Q: What does r2SCAN give for Mg3PBr3 [Pm] (on the lattice of Mg3PCl3)?
A: The computed smallest direct gap is 2.582 eV.

Task: estimate the PBEsol result for AgTaWMo [Pmmm].
Answer: resistivity at 300 K 26.7 μΩ cm

Q: What does PBEsol give for Sr2MgSe3 [Immm]?
A: The highest zone-centre vibration of the computed cell is 219.1 cm⁻¹.

Q: What does PBEsol give for Ga3AlN2P2 [Cm] (remark: without LO-TO splitting)?
A: The top optical phonon is 559 cm⁻¹.

Task: estimate the PET-OMAD-S (machine-learned potential) result for LaY3Sb2Se2 [Pm].
Answer: volume 26.9 Å³ per atom

Task: estimate the PBEsol result for LaAg2Zn [R-3m].
Answer: elastic Debye temperature 212.7 K

Task: estimate the LDA result for TiP [Fm-3m].
Answer: density of states within about 0.2 eV of the Fermi level 0.668 states/eV per atom and mean Fermi velocity 5.017 10⁵ m/s

Q: What does HSE06+BSE give for CdSnF6 [Fm-3m] (on the lattice of CaSnF6)?
A: The binding energy of the lowest direct exciton is 1.437 eV and the refractive index at 589 nm with excitons is 1.500.

Task: estimate the HSE06 result for Rb6Te2SeS [P3] (remark: without LO-TO splitting).
Answer: top optical phonon 376 cm⁻¹

Q: What does PET-OMAD-S (machine-learned potential) give for Pd3PtS4 [Fmmm]?
A: The bulk modulus is 112 GPa.

Q: What does MS2 give for Al3As2Sb [P3m1] ((0001)-plane biaxial strain: +1%)?
A: The volume is 25.3 Å³ per atom.

Q: What does r²SCAN+D3(BJ) give for HfVSe4 [P2/m]?
A: The density of states within about 0.2 eV of the Fermi level is 0.335 states/eV per atom, the spin polarisation near the Fermi level is 61.22 % and the largest spin moment on one atom is 1.468 μB.

Q: What does HSE06 give for LaAgO3 [Ama2] (same cell size and shape as LaCuO3)?
A: The lowest optical phonon at the zone centre (negative if imaginary) is 108.8 cm⁻¹.

Task: estimate the SevenNet-0 (machine-learned potential) result for PbSnSSe [R3m] (4.5 GPa).
Answer: volume 25.4 Å³ per atom

Q: What does PBEsol give for Pb2MgSnSe4 [P2/m] (uniaxial strain ε = +1.5% along [010])?
A: The lowest optical phonon at the zone centre (negative if imaginary) is 37.20 cm⁻¹.

Task: estimate the MACE-MPA-0 (machine-learned potential) result for Ba2LaTaO6 [R-3].
Answer: volume 16.6 Å³ per atom